crystal, method, "shortest interfacial Ir–Al bond, adsorbate Ir to surface Al [Å]", nearest-neighbour distance from adsorbate Ir to surface Ir [Å], Ir–I bond length in the adsorbate [Å]
IrI/IrAl(110) with mixed Al/Ir termination, rev-vdW-DF2, 2.36, 2.64, 2.51